1. α-quartz silica, tellurium incorporated on the oxygen sublattice (TeO), charge +1, spin 1/2, about C1 symmetry, nucleus: O with 2 Si at 1.62 to 1.63 Å, 3.12 Å from the atom with the most spin: DD-PBE0 on HSE06 geometries isotropic ¹⁷O hyperfine coupling a -23.1 MHz, axial ¹⁷O hyperfine coupling b (A∥ = a + 2b) -4.59 MHz, quadrupole coupling eQVzz/h of ¹⁷O -5.51 MHz, net spin on the atom (in its Voronoi cell) 0.044 electrons